single V atom on free-standing monolayer 1H-MoS2 with a single Mo vacancy, as adsorbed, periodic sheet model with 80 atoms by r²SCAN+rVV10 -> top filled electronic level, measured from the vacuum level on the side where the atom sits -5.41 eV, LUMO energy referenced to vacuum at the atom-bearing face -5.11 eV
cleavage of one Al–I bond of Al(acac)I2* to yield Al(acac)I* and I* on the Al/Co-terminated (110) surface of CoAl, acac: acetylacetonate by harmonic transition-state theory on r²SCAN+rVV10//rev-vdW-DF2 (remark: the same calculation in rev-vdW-DF2 missed its lab check on barriers; an adsorbate has partly split; the barrier may be far too high, as the path may not begin at the reactant's lowest pose; the slab's lower magnetic state isn't used) -> log10 k_fwd (s⁻¹) at 200 °C 0.4, log10 k_fwd (s⁻¹) at 300 °C 2.2, log10 k_fwd (s⁻¹) at 400 °C 3.5
bare monoclinic HfO2(001), ordered monolayer of the alcohol C12H26O (R-OH → RO* + H*, R = dodecyl, H* on a surface anion), 2.53 molecules per nm², 2 per cell by r²SCAN+rVV10 on rev-vdW-DF2 geometries (remark: not checked against measurements; includes a rearrangement of the surface) -> energy change per molecule on reaction of the gas with the uncoated surface (negative if energy is released) -3.28 eV
the gas-phase reaction Mo(CO)5(NMe3) → Mo(CO)5 + NMe3 by CCSD(T)//PBE0-D3(BJ) -> enthalpy of bond dissociation at 298 K 140.6 kJ/mol